When W at infinite dilution in Hf1 N2 Sc1 (No. 166) is calculated with r2SCAN, the solution energy of W is 1.22 eV, the W solution enthalpy at saturation is 1.22 eV and the W solute misfit volume ΔV is -3.9 Å³.

When W at infinite dilution in ordered TiGe0.5Si0.5 (No. 11) is calculated with r2SCAN, the solution energy of W is 0.46 eV, the W solution enthalpy at saturation is 0.87 eV and the W solute misfit volume ΔV is -2.5 Å³.

We ran r2SCAN on W at infinite dilution in C3 Ti5 Zr1 (No. 12) and found that its solution energy of W is 0.11 eV, its W solution enthalpy at saturation is 0.32 eV and its W solute misfit volume ΔV is -8.6 Å³.

We ran r2SCAN on W at infinite dilution in AlB2-type TaB2 (No. 191) and found that its solution energy of W is 0.60 eV, its W solution enthalpy at saturation is 0.94 eV and its W solute misfit volume ΔV is -1.1 Å³.

We ran r2SCAN on W at infinite dilution in C5 Zr6 (No. 12) and found that its solution energy of W is 0.98 eV, its W solution enthalpy at saturation is 0.98 eV and its W solute misfit volume ΔV is -6.9 Å³.

We ran r2SCAN on W at infinite dilution in rock salt HfN and found that its solution energy of W is 2.55 eV, its W solution enthalpy at saturation is 2.55 eV and its W solute misfit volume ΔV is -2.7 Å³.

When W at infinite dilution in Fe1 Mo4 Ta5 (No. 123) is calculated with r2SCAN, the solution energy of W is -0.12 eV, the W solution enthalpy at saturation is 0.03 eV and the W solute misfit volume ΔV is 0.3 Å³.

We ran r2SCAN on W at infinite dilution in C4 Ga1 V8 (No. 12) and found that its solution energy of W is 0.24 eV, its W solution enthalpy at saturation is 0.26 eV and its W solute misfit volume ΔV is -0.1 Å³.

When W at infinite dilution in Hf1 N1 Zr2 (No. 36) is calculated with r2SCAN, the solution energy of W is 1.40 eV, the W solution enthalpy at saturation is 1.63 eV and the W solute misfit volume ΔV is -9.2 Å³.

When W at infinite dilution in Co1 Ir2 (No. 71) is calculated with r2SCAN, the solution energy of W is -0.90 eV, the W solution enthalpy at saturation is 0.62 eV and the W solute misfit volume ΔV is 1.1 Å³.

When W at infinite dilution in Co7 Fe3 (No. 12) is calculated with r2SCAN, the solution energy of W is 1.18 eV, the W solution enthalpy at saturation is 1.18 eV and the W solute misfit volume ΔV is 4.9 Å³.

We ran r2SCAN on W at infinite dilution in Hf5 N6 Zr1 (No. 12) and found that its solution energy of W is 1.61 eV, its W solution enthalpy at saturation is 1.61 eV and its W solute misfit volume ΔV is -3.8 Å³.

We ran r2SCAN on W at infinite dilution in Hf4 N5 Sc1 (No. 166) and found that its solution energy of W is 1.56 eV, its W solution enthalpy at saturation is 1.56 eV and its W solute misfit volume ΔV is -3.1 Å³.